Task: estimate the transition-state theory on HSE06-D3(BJ)//r²SCAN+rVV10 result for the reaction O-H* + AlHMe2 → O-AlMe2* + H2 (first ligand exchange) on (101)-oriented alpha-cristobalite SiO2 with a silanol number of 4.9 OH/nm2 (all single silanols) (simulation cell of area 1.63 nm²) (remark: r2SCAN+rVV10 missed its lab check on barriers).
Answer: common logarithm of the rate coefficient in s⁻¹ for reaction from the adsorbed state at T = 100 °C 4.5, common logarithm of the rate coefficient in s⁻¹ for reaction from the adsorbed state at T = 200 °C 6.3, common logarithm of the rate coefficient in s⁻¹ for reaction from the adsorbed state at T = 300 °C 7.4 and common logarithm of the rate coefficient in s⁻¹ for reaction from the adsorbed state at T = 400 °C 8.2

Q: What does transition-state theory on r²SCAN+rVV10 give for the reaction B2H6(g) → BH3* + BH3* (dissociative adsorption; the two halves go to opposite ends of two neighbouring dimers) at whichever two nearby dimer atoms give the lowest path (bare Si and bare Si) on clean silicon (001) surface with a 2×1 reconstruction (surface supercell of 2.36 nm²) (remark: this method missed its lab check on barriers)?
A: The log10 of the rate constant in s⁻¹ from an intermediate at 800 °C is 9.9 and the log10 of the rate constant in s⁻¹ from an intermediate at 1000 °C is 10.5.